Simulation summary

We ran r2SCAN on NaZrAu2Sn2 (I-42d) and found that its net magnetic moment μ is 0.00 μB/atom. We ran r2SCAN on CaFeVO5 (C2/c) and found that its net magnetic moment μ is 0.00 μB/atom. When PbGeTe3 (R-3) is calculated with r²SCAN+rVV10, the net magnetic moment μ is 0.00 μB/atom. When Tl2MnPdF6 (I4/mmm) is calculated with r²SCAN+U, the net magnetic moment μ is 0.00 μB/atom. When CsCaCl3 (I4/mcm) is calculated with r²SCAN0, the net magnetic moment μ is 0.00 μB/atom. When ZrTiGa (P63/mmc) is calculated with PBE, the net magnetic moment μ is 0.00 μB/atom. We ran HSEsol on BaZnS2 (P3121) and found that its net magnetic moment μ is 0.00 μB/atom. When Li2CoAlS4 (P2/c) is calculated with r2SCAN, the net magnetic moment μ is 0.00 μB/atom.